1. cubic GaSb, O substitutional on Sb, relaxed off-site O configuration, -1 charge state: DFT-PBEsol (remark: from a small supercell, whose images affect the defect strongly) distance from O to Ga (the 2 nearest Ga among the neighbors of O and of its starting site) 1.98 Å, distance from O to Ga (the 3rd nearest Ga among the neighbors of O and of its starting site) 2.01 Å, distance from O to Ga (the 4th nearest Ga among the neighbors of O and of its starting site) 3.40 Å